DFT results

When ordered SnSe0.875S0.125 (Cm) is calculated with DFT (LDA) (remark: doubtful: it includes the strain energy of another functional's geometry), the energy of mixing from SnS and SnSe in the Pnma structure is 2.813 meV/atom.
We ran MACE-MPA-0 (machine-learned potential) on ordered SnSe0.375S0.625 (Cm) (remark: doubtful: it includes the strain energy of another functional's geometry) and found that its energy of mixing from SnS and SnSe in the Pnma structure is 3.362 meV/atom.